First-principles data

Crystal & Space group & Functional & Remark & Mixing enthalpy with respect to Cmmm Na$_{3}$TlI$_{4}$ and Cmmm Li$_{3}$TlI$_{4}$ [meV per atom] \\
\hline
NaLi2TlI4 & Cmmm & LDA (VWN) & doubtful: it includes the strain energy of another functional's geometry & 31.42 \\